DFT results

r2SCAN + spin-orbit coupling run on MoLaN3 (No. 161) (remark: The undoped crystal's own electrons and holes change the coefficient by 10 μV/K or more up to 10¹⁸ per cm³ at 900 K, and the second set's often at heavier doping and lower temperature too. Those values hang on the gap, and on giving electrons and holes the same relaxation time. r2SCAN usually makes a gap too narrow. HSE06 gives these bands a gap of 1.91 eV) finished: σaa/τ at zero doping and T = 900 K = 0.0050 ×10¹⁸ per Ω m s, intrinsic σ/τ along c at 900 K = 0.0058 ×10¹⁸ per Ω m s
r2SCAN + spin-orbit coupling run on Pt2TlSe3 (No. 164) (remark: The undoped crystal's own electrons and holes change the coefficient by 10 μV/K or more up to 10¹⁸ per cm³ at 600 K and up to 10¹⁹ at 900 K, and the second set's often at heavier doping and lower temperature too. Those values hang on the gap, and on giving electrons and holes the same relaxation time. r2SCAN usually makes a gap too narrow. HSE06 gives these bands a gap of 0.92 eV) finished: σaa/τ at zero doping and T = 600 K = 0.017 ×10¹⁸ per Ω m s, σaa/τ at zero doping and T = 900 K = 0.29 ×10¹⁸ per Ω m s, intrinsic σ/τ along c at 600 K = 0.030 ×10¹⁸ per Ω m s, intrinsic σ/τ along c at 900 K = 0.48 ×10¹⁸ per Ω m s
r2SCAN + spin-orbit coupling run on BiInPd2Zr2 (No. 122) (remark: The undoped crystal's own electrons and holes change the coefficient by 10 μV/K or more up to 10¹⁹ per cm³ at 600 K and up to 10²⁰ at 900 K, and the second set's often at heavier doping and lower temperature too. Those values, of which some even have their sign reversed, hang on the gap, and on giving electrons and holes the same relaxation time. HSE06 gives these bands a gap of 0.56 eV) finished: electrical conductivity per relaxation time σ/τ of the undoped material at 300 K = 0.00038 ×10¹⁸ per Ω m s, electrical conductivity per relaxation time σ/τ of the undoped material at 600 K = 0.11 ×10¹⁸ per Ω m s, electrical conductivity per relaxation time σ/τ of the undoped material at 900 K = 0.96 ×10¹⁸ per Ω m s
HSE06 + spin-orbit coupling run on In5As3Se3 (No. 25) finished: electrical conductivity per relaxation time σ/τ of the undoped material at 600 K = 0.0012 ×10¹⁸ per Ω m s, electrical conductivity per relaxation time σ/τ of the undoped material at 900 K = 0.033 ×10¹⁸ per Ω m s
HSE06 + spin-orbit coupling run on gold(I) chloride (AuCl) (No. 141) finished: σaa/τ at zero doping and T = 900 K = 4.8e-05 ×10¹⁸ per Ω m s, intrinsic σ/τ along c at 900 K = 7.5e-05 ×10¹⁸ per Ω m s
r2SCAN + spin-orbit coupling run on stannite-type GaZn2CuSe4 (remark: The undoped crystal's own electrons and holes change the coefficient by 10 μV/K or more up to 10¹⁸ per cm³ at 900 K, and the second set's often at heavier doping and lower temperature too. Those values hang on the gap, and on giving electrons and holes the same relaxation time. r2SCAN usually makes a gap too narrow. HSE06 gives these bands a gap of 1.73 eV) finished: σaa/τ at zero doping and T = 600 K = 0.00026 ×10¹⁸ per Ω m s, σaa/τ at zero doping and T = 900 K = 0.013 ×10¹⁸ per Ω m s, intrinsic σ/τ along c at 600 K = 0.00026 ×10¹⁸ per Ω m s, intrinsic σ/τ along c at 900 K = 0.014 ×10¹⁸ per Ω m s
r2SCAN + spin-orbit coupling run on silver copper sulfide (AgCuS) (No. 62) (remark: The undoped crystal's own electrons and holes change the coefficient by 10 μV/K or more up to 10¹⁸ per cm³ at 600 K and up to 10¹⁹ at 900 K, and the second set's often at heavier doping and lower temperature too. Those values, of which some even have their sign reversed, hang on the gap, and on giving electrons and holes the same relaxation time. r2SCAN usually makes a gap too narrow. HSE06 gives these bands a gap of 1.23 eV) finished: electrical conductivity per relaxation time σ/τ of the undoped material at 300 K = 7.8e-06 ×10¹⁸ per Ω m s, electrical conductivity per relaxation time σ/τ of the undoped material at 600 K = 0.015 ×10¹⁸ per Ω m s, electrical conductivity per relaxation time σ/τ of the undoped material at 900 K = 0.26 ×10¹⁸ per Ω m s
r2SCAN + spin-orbit coupling run on BiRbSiS4 (No. 14) finished: electrical conductivity per relaxation time σ/τ of the undoped material at 900 K = 9.2e-05 ×10¹⁸ per Ω m s
HSE06 + spin-orbit coupling run on copper aluminum ditelluride (CuAlTe2) (No. 6) finished: electrical conductivity per relaxation time σ/τ of the undoped material at 600 K = 1.1e-05 ×10¹⁸ per Ω m s, electrical conductivity per relaxation time σ/τ of the undoped material at 900 K = 0.0016 ×10¹⁸ per Ω m s
HSE06 + spin-orbit coupling run on IrSiS (P21/c) finished: electrical conductivity per relaxation time σ/τ of the undoped material at 900 K = 0.00026 ×10¹⁸ per Ω m s
r2SCAN + spin-orbit coupling run on hexagonal-diamond germanium (No. 194) (remark: The undoped crystal's own electrons and holes change the coefficient by 10 μV/K or more up to 10¹⁹ per cm³ at 300 K, up to 10¹⁹ at 600 K and up to 10²⁰ at 900 K, and the second set's often at heavier doping and lower temperature too. Those values, of which some even have their sign reversed, hang on the gap, and on giving electrons and holes the same relaxation time. r2SCAN can close a real gap. HSE06 gives these bands a gap of 0.29 eV) finished: electrical conductivity per relaxation time σ/τ of the undoped material at 300 K = 0.56 ×10¹⁸ per Ω m s, electrical conductivity per relaxation time σ/τ of the undoped material at 600 K = 1.8 ×10¹⁸ per Ω m s, electrical conductivity per relaxation time σ/τ of the undoped material at 900 K = 4.2 ×10¹⁸ per Ω m s
r2SCAN + spin-orbit coupling run on ThRu4P12 (Im-3) (remark: The undoped crystal's own electrons and holes change the coefficient by 10 μV/K or more up to 10¹⁸ per cm³ at 300 K, up to 10¹⁹ at 600 K and up to 10²⁰ at 900 K, and the second set's often at heavier doping and lower temperature too. Those values hang on the gap, and on giving electrons and holes the same relaxation time. r2SCAN usually makes a gap too narrow. HSE06 gives these bands a gap of 0.37 eV) finished: electrical conductivity per relaxation time σ/τ of the undoped material at 300 K = 0.078 ×10¹⁸ per Ω m s, electrical conductivity per relaxation time σ/τ of the undoped material at 600 K = 1.3 ×10¹⁸ per Ω m s, electrical conductivity per relaxation time σ/τ of the undoped material at 900 K = 3.8 ×10¹⁸ per Ω m s
r2SCAN + spin-orbit coupling run on B-vanadium pentoxide finished: intrinsic σ/τ along the most conductive axis at 900 K = 0.0011 ×10¹⁸ per Ω m s, intrinsic conductivity per relaxation time σ/τ at 900 K along the second most conductive axis = 0.00056 ×10¹⁸ per Ω m s, electrical conductivity divided by relaxation time (undoped, third-best conducting axis, 900 K) = 0.00016 ×10¹⁸ per Ω m s
HSE06 + spin-orbit coupling run on YAsTe (Pnma) finished: conductivity-to-relaxation-time ratio (undoped, b direction, 300 K) = 84 ×10¹⁸ per Ω m s, conductivity-to-relaxation-time ratio (undoped, b direction, 600 K) = 98 ×10¹⁸ per Ω m s, conductivity-to-relaxation-time ratio (undoped, b direction, 900 K) = 120 ×10¹⁸ per Ω m s
r2SCAN + spin-orbit coupling run on Zn2CuSr2P3 (No. 194) (remark: The undoped crystal's own electrons and holes change the coefficient by 10 μV/K or more up to 10¹⁹ per cm³ at 600 K and up to 10²⁰ at 900 K, and the second set's often at heavier doping and lower temperature too. Those values hang on the gap, and on giving electrons and holes the same relaxation time. r2SCAN usually makes a gap too narrow. HSE06 gives these bands a gap of 0.81 eV) finished: σaa/τ at zero doping and T = 300 K = 0.0035 ×10¹⁸ per Ω m s, σaa/τ at zero doping and T = 600 K = 0.34 ×10¹⁸ per Ω m s, σaa/τ at zero doping and T = 900 K = 2.1 ×10¹⁸ per Ω m s
r2SCAN + spin-orbit coupling run on B20 ruthenium monosilicide (remark: The undoped crystal's own electrons and holes change the coefficient by 10 μV/K or more up to 10¹⁹ per cm³ at 300 K, up to 10²¹ at 600 K and up to 10²¹ at 900 K, and the second set's often at heavier doping and lower temperature too. Those values, of which some even have their sign reversed, hang on the gap, and on giving electrons and holes the same relaxation time. HSE06 gives these bands a gap of 0.64 eV) finished: electrical conductivity per relaxation time σ/τ of the undoped material at 300 K = 0.23 ×10¹⁸ per Ω m s, electrical conductivity per relaxation time σ/τ of the undoped material at 600 K = 4.3 ×10¹⁸ per Ω m s, electrical conductivity per relaxation time σ/τ of the undoped material at 900 K = 13 ×10¹⁸ per Ω m s
r2SCAN + spin-orbit coupling run on AlNb4C3 (No. 194) (remark: The undoped crystal's own electrons and holes change the coefficient by 10 μV/K or more up to 10²¹ per cm³ at 300 K, up to 10²¹ at 600 K and up to 10²¹ at 900 K, and the second set's often at heavier doping and lower temperature too. Those values, of which some even have their sign reversed, hang on the overlap, and on giving electrons and holes the same relaxation time. r2SCAN can close a real gap. HSE06 gives these bands no gap) finished: electrical conductivity per relaxation time σ/τ of the undoped material at 300 K = 190 ×10¹⁸ per Ω m s, electrical conductivity per relaxation time σ/τ of the undoped material at 600 K = 190 ×10¹⁸ per Ω m s, electrical conductivity per relaxation time σ/τ of the undoped material at 900 K = 190 ×10¹⁸ per Ω m s
r2SCAN + spin-orbit coupling run on Au2BaGeSe2S2 (No. 5) (remark: The undoped crystal's own electrons and holes change the coefficient by 10 μV/K or more up to 10¹⁸ per cm³ at 900 K, and the second set's often at heavier doping and lower temperature too. Those values hang on the gap, and on giving electrons and holes the same relaxation time. r2SCAN usually makes a gap too narrow. HSE06 gives these bands a gap of 1.38 eV) finished: intrinsic σ/τ along the most conductive axis at 600 K = 0.00061 ×10¹⁸ per Ω m s, intrinsic σ/τ along the most conductive axis at 900 K = 0.022 ×10¹⁸ per Ω m s, intrinsic conductivity per relaxation time σ/τ at 600 K along the second most conductive axis = 0.00052 ×10¹⁸ per Ω m s, intrinsic conductivity per relaxation time σ/τ at 900 K along the second most conductive axis = 0.019 ×10¹⁸ per Ω m s, electrical conductivity divided by relaxation time (undoped, third-best conducting axis, 600 K) = 0.00040 ×10¹⁸ per Ω m s, electrical conductivity divided by relaxation time (undoped, third-best conducting axis, 900 K) = 0.015 ×10¹⁸ per Ω m s
r2SCAN + spin-orbit coupling run on CrZnMg2N4 (No. 121) (remark: The undoped crystal's own electrons and holes change the coefficient by 10 μV/K or more up to 10¹⁹ per cm³ at 900 K, and the second set's often at heavier doping and lower temperature too. Those values hang on the gap, and on giving electrons and holes the same relaxation time. r2SCAN usually makes a gap too narrow. HSE06 gives these bands a gap of 1.91 eV) finished: electrical conductivity per relaxation time σ/τ of the undoped material at 600 K = 0.00047 ×10¹⁸ per Ω m s, electrical conductivity per relaxation time σ/τ of the undoped material at 900 K = 0.025 ×10¹⁸ per Ω m s
HSE06 + spin-orbit coupling run on Sb2TeS2 (No. 166) finished: σaa/τ at zero doping and T = 600 K = 0.00070 ×10¹⁸ per Ω m s, σaa/τ at zero doping and T = 900 K = 0.041 ×10¹⁸ per Ω m s, intrinsic σ/τ along c at 600 K = 0.00028 ×10¹⁸ per Ω m s, intrinsic σ/τ along c at 900 K = 0.017 ×10¹⁸ per Ω m s
r2SCAN + spin-orbit coupling run on Sr8Sb4OF2 (I4/mmm) finished: electrical conductivity per relaxation time σ/τ of the undoped material at 600 K = 4.7e-05 ×10¹⁸ per Ω m s, electrical conductivity per relaxation time σ/τ of the undoped material at 900 K = 0.0037 ×10¹⁸ per Ω m s
r2SCAN + spin-orbit coupling run on ZnHg4Te5 (No. 160) (remark: The undoped crystal's own electrons and holes change the coefficient by 10 μV/K or more up to 10¹⁹ per cm³ at 300 K, up to 10¹⁹ at 600 K and up to 10²⁰ at 900 K, and the second set's often at heavier doping and lower temperature too. Those values, of which some even have their sign reversed, hang on the overlap, and on giving electrons and holes the same relaxation time. r2SCAN can close a real gap) finished: σaa/τ at zero doping and T = 300 K = 0.69 ×10¹⁸ per Ω m s, σaa/τ at zero doping and T = 600 K = 1.7 ×10¹⁸ per Ω m s, σaa/τ at zero doping and T = 900 K = 3.0 ×10¹⁸ per Ω m s
HSE06 + spin-orbit coupling run on SrCd2As2 (P-3m1) finished: σaa/τ at zero doping and T = 600 K = 0.00080 ×10¹⁸ per Ω m s, σaa/τ at zero doping and T = 900 K = 0.025 ×10¹⁸ per Ω m s, intrinsic σ/τ along c at 600 K = 0.00040 ×10¹⁸ per Ω m s, intrinsic σ/τ along c at 900 K = 0.011 ×10¹⁸ per Ω m s
HSE06 + spin-orbit coupling run on CaP7 (No. 14) finished: electrical conductivity per relaxation time σ/τ of the undoped material at 900 K = 0.00037 ×10¹⁸ per Ω m s
r2SCAN + spin-orbit coupling run on Au2BaS2 (No. 141) finished: electrical conductivity per relaxation time σ/τ of the undoped material at 900 K = 0.00023 ×10¹⁸ per Ω m s
r2SCAN + spin-orbit coupling run on Ta2MgS4 (No. 44) (remark: The undoped crystal's own electrons and holes change the coefficient by 10 μV/K or more up to 10¹⁸ per cm³ at 300 K, up to 10¹⁹ at 600 K and up to 10²⁰ at 900 K, and the second set's often at heavier doping and lower temperature too. Those values, of which some even have their sign reversed, hang on the gap, and on giving electrons and holes the same relaxation time. r2SCAN usually makes a gap too narrow. HSE06 gives these bands a gap of 0.48 eV) finished: σaa/τ at zero doping and T = 300 K = 0.013 ×10¹⁸ per Ω m s, σaa/τ at zero doping and T = 600 K = 0.42 ×10¹⁸ per Ω m s, σaa/τ at zero doping and T = 900 K = 1.8 ×10¹⁸ per Ω m s, conductivity-to-relaxation-time ratio (undoped, b direction, 300 K) = 0.023 ×10¹⁸ per Ω m s, conductivity-to-relaxation-time ratio (undoped, b direction, 600 K) = 0.72 ×10¹⁸ per Ω m s, conductivity-to-relaxation-time ratio (undoped, b direction, 900 K) = 2.9 ×10¹⁸ per Ω m s
HSE06 + spin-orbit coupling run on MgSb2Te4 (No. 166) finished: electrical conductivity per relaxation time σ/τ of the undoped material at 300 K = 6.3e-05 ×10¹⁸ per Ω m s, electrical conductivity per relaxation time σ/τ of the undoped material at 600 K = 0.021 ×10¹⁸ per Ω m s, electrical conductivity per relaxation time σ/τ of the undoped material at 900 K = 0.22 ×10¹⁸ per Ω m s
HSE06 + spin-orbit coupling run on TiP-type HfAs (No. 194) finished: electrical conductivity per relaxation time σ/τ of the undoped material at 300 K = 140 ×10¹⁸ per Ω m s, electrical conductivity per relaxation time σ/τ of the undoped material at 600 K = 150 ×10¹⁸ per Ω m s, electrical conductivity per relaxation time σ/τ of the undoped material at 900 K = 160 ×10¹⁸ per Ω m s
HSE06 + spin-orbit coupling run on Ba3Ge2N2 (No. 11) finished: intrinsic σ/τ along the most conductive axis at 300 K = 270 ×10¹⁸ per Ω m s, intrinsic σ/τ along the most conductive axis at 600 K = 270 ×10¹⁸ per Ω m s, intrinsic σ/τ along the most conductive axis at 900 K = 270 ×10¹⁸ per Ω m s, intrinsic conductivity per relaxation time σ/τ at 300 K along the second most conductive axis = 9.4 ×10¹⁸ per Ω m s, intrinsic conductivity per relaxation time σ/τ at 600 K along the second most conductive axis = 9.3 ×10¹⁸ per Ω m s, intrinsic conductivity per relaxation time σ/τ at 900 K along the second most conductive axis = 9.3 ×10¹⁸ per Ω m s
HSE06 + spin-orbit coupling run on VBa4N4 (No. 2) finished: electrical conductivity divided by relaxation time (undoped, third-best conducting axis, 300 K) = 0.0014 ×10¹⁸ per Ω m s, electrical conductivity divided by relaxation time (undoped, third-best conducting axis, 600 K) = 0.12 ×10¹⁸ per Ω m s, electrical conductivity divided by relaxation time (undoped, third-best conducting axis, 900 K) = 0.56 ×10¹⁸ per Ω m s
r2SCAN + spin-orbit coupling run on Ga7Te10 (No. 155) (remark: The undoped crystal's own electrons and holes change the coefficient by 10 μV/K or more up to 10¹⁹ per cm³ at 900 K, and the second set's often at heavier doping and lower temperature too. Those values hang on the gap, and on giving electrons and holes the same relaxation time. r2SCAN usually makes a gap too narrow. In the DFT code and without spin-orbit coupling, HSE06 gives these bands a gap of 1.58 eV) finished: electrical conductivity per relaxation time σ/τ of the undoped material at 600 K = 0.00032 ×10¹⁸ per Ω m s, electrical conductivity per relaxation time σ/τ of the undoped material at 900 K = 0.014 ×10¹⁸ per Ω m s
r2SCAN + spin-orbit coupling run on RhSnS (P21/c) (remark: The undoped crystal's own electrons and holes change the coefficient by 10 μV/K or more up to 10¹⁸ per cm³ at 300 K, up to 10¹⁹ at 600 K and up to 10²⁰ at 900 K, and the second set's often at heavier doping and lower temperature too. Those values hang on the gap, and on giving electrons and holes the same relaxation time. r2SCAN usually makes a gap too narrow. HSE06 gives these bands a gap of 0.53 eV) finished: electrical conductivity per relaxation time σ/τ of the undoped material at 300 K = 0.032 ×10¹⁸ per Ω m s, electrical conductivity per relaxation time σ/τ of the undoped material at 600 K = 1.1 ×10¹⁸ per Ω m s, electrical conductivity per relaxation time σ/τ of the undoped material at 900 K = 4.2 ×10¹⁸ per Ω m s